Calculated properties

Task: estimate the HSE06@PBE result for Mg2ZnO3 (P-3m1).
Answer: calculated E_gap 5.27 eV

Task: estimate the HSE06@PBE result for Ga₂S₂Se(100) surface (Imm2) (slab thickness = 5.6 Å).
Answer: calculated E_gap 2.69 eV

Task: estimate the optB88-vdW result for a free-standing 2D crystal of S₂Se₄W₃.
Answer: E_vac − E_CBM 3.71 eV

Q: What does DFT (PBE) give for AlNi₃Zn₂(101) surface (P4/mmm) (slab thickness = 8.0 Å)?
A: The average DOS within approximately ±0.2 eV of the Fermi level is 0.524 states/eV per atom.

Task: estimate the DFT (PBE) result for CdZnSiS4 (Imma) (remark: doubtful).
Answer: static dielectric constant 17.5

Task: estimate the DFT (PBE) result for Ga₃Pd₇(010) surface (C2/m) (slab thickness = 8.2 Å).
Answer: average nearest-neighbour interatomic distance 2.542 angstrom, film thickness t from the outermost nuclear positions 6.178 angstrom and minimum interatomic distance 2.506 angstrom

Q: What does DFT-LDA give for face-centered cubic cobalt(110) surface (slab thickness = 7.5 Å)?
A: The magnetic moment is 1.64 μB/atom.

Task: estimate the r²SCAN+D3(BJ) result for TiBr4 (C2/c).
Answer: mean nearest-neighbour (NN) separation for bromine 2.432 angstrom

Q: What does DFT (PBE) give for Ag₂CdIN (P4/mmm)?
A: The average DOS within approximately ±0.4 eV of the Fermi level is 0.117 states/eV per atom and the maximum phonon frequency at Γ (simulation cell) is 503.9 cm⁻¹.

Task: estimate the PBE0@PBE result for the (010) face of sinoite (disilicon dinitride oxide) (slab thickness = 5.5 Å).
Answer: E_vac − E_CBM 2.99 eV

Task: estimate the r2SCAN meta-GGA result for a free-standing 2D crystal of MoSe₈TaW₂.
Answer: work function φ 5.50 eV

Q: What does DFT (PBEsol) give for silicon at the aluminum position (site 1 of 3) in AlAsInP (P3m1) (1/9 substitution)?
A: The calculated widest DOS gap near the Fermi level EF is 0.231 eV and the calculated energy gap between occupied and unoccupied states is 0.000 eV.

Q: What does DFT (PBE) give for the (10-10) surface of wurtzite AlN (P63mc) (10.8 Å film)?
A: The E_vac − E_CBM is 2.98 eV.
Experimentally, AlN (P63mc) has an electron affinity of 1.9 eV.

Q: What does PBE+D3 give for AlGaInN₃(001) surface (P2₁) (slab thickness = 9.8 Å) (remark: doubtful: it includes the strain energy of another functional's geometry)?
A: The surface energy per unit area is 2.29 J/m².

Q: What does DFT-LDA give for AlGa₄P₅(112̄0) surface (R3m) (slab thickness = 7.6 Å)?
A: The average nearest-neighbour interatomic distance is 2.315 angstrom, the film thickness t from the outermost nuclear positions is 6.213 angstrom and the minimum interatomic distance is 2.301 angstrom.

Q: What does DFT (PBEsol) give for the (100) surface of TiSi (Cmmm) (7.2 Å film)?
A: The work function φ is 3.96 eV.

Task: estimate the DFT (PBE) result for a neutral ruthenium monovacancy in ruthenium aluminide (P4/mmm) (biaxial ε∥ = -2.4% on (001), 32 atoms/cell).
Answer: average DOS within approximately ±0.4 eV of the Fermi level 0.697 states/eV per atom

Q: What does revPBE give for a neutral Al-on-V antisite (site 1 of 3) in TiV3Al2C2 (P3m1) (32-atom cell)?
A: The average DOS within approximately ±0.4 eV of the Fermi level is 0.487 states/eV per atom.

Q: What does r²SCAN+SOC give for platinum at the iron position in Cr₃Fe₃Ir₂ (P6̄m2) (1/9 substitution)?
A: The average DOS within approximately ±0.4 eV of the Fermi level is 0.956 states/eV per atom.

Task: estimate the DFT-LDA result for bismuth at the tellurium position in a sheet of MoSTe (1/12 substitution) (remark: doubtful).
Answer: work function φ 5.78 eV

Q: What does DFT (PBE) give for germanium at the aluminum position in AlAsIn₂P₂ (P3m1) (1/4 substitution)?
A: The lattice parameter along the a axis is 4.179 angstrom, the lattice parameter c is 10.16 angstrom, the mean dopant-site bond length (CN = 4) is 2.527 angstrom and the change in average atomic volume is 1.074 %.

Q: What does DFT-LDA give for the (10-10) surface of Cs2ClI (R-3m) (10.1 Å film)?
A: The average nearest-neighbour interatomic distance is 3.346 angstrom, the film thickness t from the outermost nuclear positions is 9.563 angstrom and the minimum interatomic distance is 3.138 angstrom.

Q: What does HSE06 hybrid DFT give for Al₂GaSb₃(112̄0) surface (P3m1) (slab thickness = 6.6 Å)?
A: The valence band maximum below the vacuum level is 5.23 eV.

Task: estimate the PBE+D3(BJ) result for a free-standing 2D crystal of nickel bromide (R3̄m) (4L).
Answer: cleavage energy 0.27 J/m²

Q: What does r2SCAN meta-GGA give for the (001) surface of Ni (Fm-3m) (5.3 Å film) (remark: doubtful)?
A: The DOS at EF is 1.347 states/eV per atom.

Q: What does AM05 give for dizirconium silicide(101) surface (I4/mcm) (slab thickness = 8.2 Å) (remark: doubtful: it includes the strain energy of another functional's geometry)?
A: The surface energy per unit area is 2.28 J/m².

Task: estimate the HSEsol result for alpha-quartz germanium dioxide.
Answer: calculated min. direct gap 5.388 eV
Experiment gives it a band gap of 6.6 eV (hexagonal, quartz type).

Task: estimate the DFT-LDA result for lanthanum yttrium oxide(112̄0) surface (P3m1) (slab thickness = 7.6 Å).
Answer: calculated E_gap 2.92 eV

Q: What does DFT-LDA give for a free-standing 2D crystal of germanium disulfide?
A: The E_vac − E_CBM is 3.84 eV.

Task: estimate the DFT-LDA result for CTiW(112̄0) surface (P3m1) (slab thickness = 7.5 Å) (remark: doubtful: it includes the strain energy of another functional's geometry).
Answer: surface energy per unit area 3.69 J/m²

Task: estimate the DFT-LDA result for chlorine at the sulfur position (3-fold site) in Chevrel-phase Mo₆S₈Sn (1/16 substitution) (remark: doubtful).
Answer: average DOS within approximately ±0.4 eV of the Fermi level 0.412 states/eV per atom

Q: What does WC give for a neutral tin monovacancy (site 1 of 2) in GeO₈SiSn₂ (Cmm2) (supercell size: 24 atoms, reference: pure elements) (remark: doubtful: it includes the strain energy of another functional's geometry)?
A: The formation enthalpy is 10.35 eV.